First-principles data

1. Cr2MoCo5 (Cmmm): DFT (PBEsol) bulk elastic modulus 285 GPa
2. Sn5SiC4 (R3m, no. 160), at 2 GPa: r2SCAN+rVV10 calculated energy band gap 0.00 eV
3. ZrNi2Zn3 (P6/mmm): HSE06 hybrid DFT calculated energy band gap 0.00 eV
4. FeSnAl (I4mm, no. 107), on the lattice of FeGaAl: HSE03 total magnetic moment per atom 0.33 Bohr magnetons per atom
5. BaCuO2 (Cmmm, no. 65), -0.8% uniaxial strain along [010]: r2SCAN meta-GGA a 5.679 Å, lattice constant b 11.48 Å, lattice parameter c 3.731 Å, theoretical density 6.360 g/cm^3, mean NN distance 2.143 Å, shortest center-to-vertex distance in the Ba coordination polyhedron 2.679 Å
6. CuAuNiSn2 (P3m1, no. 156): AM05 formation energy per atom -0.09 eV atom⁻¹
7. Hg3WN4 (I-42m, no. 121), +2% uniaxial strain along [001]: r2SCAN meta-GGA a 5.052 Å, lattice parameter c 10.18 Å, theoretical density 10.76 g/cm^3, mean NN distance 2.045 Å, shortest center-to-vertex distance in the N coordination polyhedron 1.882 Å, average transverse strain -0.816 %
8. Hg3Zn3SSe5 (P3m1), +3.6% biaxial strain in the (0001) plane: GW (G0W0 from r2SCAN) calculated Eg (direct) 0.413 eV
9. ScInS2 (P63/mmc, no. 194), +0.5% biaxial strain in the (10-10) plane: PET-OMAD-S (machine-learned potential) energy difference ΔE with respect to the unstrained lattice 0.363 meV atom⁻¹, average in-plane stress (tensile positive) 0.549 GPa
10. LaPd (Pnma, no. 62): PBEsol+SOC density of states within about 0.2 eV of the Fermi energy 0.707 states/eV per atom
11. Pb2CoSbO6 (Fm-3m, no. 225): DFT-LDA (remark: doubtful: it includes the strain energy of another functional's geometry) formation energy per atom -1.33 eV atom⁻¹
12. NiAl (P213, no. 198): r2SCAN meta-GGA (remark: doubtful) G_Hill 92.47 GPa, isotropic Young's modulus in the Voigt–Reuss–Hill (VRH) scheme 234.9 GPa, ν (Hill average) 0.270, longitudinal acoustic velocity (polycrystalline average) 7.034 km s⁻¹, polycrystalline transverse sound velocity 3.949 km s⁻¹, Debye temperature derived from elastic moduli 571.5 K; vs measured: NiAl (B2, Pm-3m): shear modulus 71.5 GPa (298 K), Young's modulus 206 GPa; NiAl (CsCl type (B2), Pm-3m): Poisson's ratio 0.31
13. Sc6P4SeS (C2, no. 5): PET-MAD-S 1.6 (machine-learned potential) cell volume per atom 18.9 Å³/atom
14. double perovskite LiLa2NbO6: r2SCAN meta-GGA electron effective mass m* 2.13 m0
15. BaLaMn2S5 (P4/mmm, no. 123): MACE-MPA-0 (machine-learned potential) bulk elastic modulus 57 GPa
16. Pd2CuSn4 (R-3m, no. 166): DFT (PBEsol) softest optical mode frequency at q = 0 (negative if unstable) 52.99 cm⁻¹